Simulation summary

Within DFT (PBEsol), tetragonal CuAuNi2 (I-4m2) is found to have a density of states within about 0.2 eV of the Fermi level of 1.298 states/eV per atom, a mean Fermi velocity of 2.097 10⁵ m/s, a spin polarisation near the Fermi level of -57.90 %, a shear modulus (Hill average) of 61.15 GPa, a Young's modulus (Hill average) of 166.3 GPa and an elastic constant C11 of 237.6 GPa.